Simulation summary

Formula	Space group	System	Theory	Remark	LTC at room temperature with the defect modelled solely by changes in interatomic force constants [W/m-K]
4H-carborundum	P6₃mc	H dopant on a C site (H_C), 4H polytype, H displaced from the quasi-cubic C site, q = +1, defect density 1e20 cm^-3, without phonon-carrier scattering, orientation-averaged	PBEsol (partly with r2SCAN force constants) + T-matrix and Boltzmann transport	the same calculation in r2SCAN missed its lab check on dopants that give free carriers; the defect's scattering is probably a little low; from a small supercell, whose images affect the defect strongly; rough, as an atom is too loosely held to be harmonic	113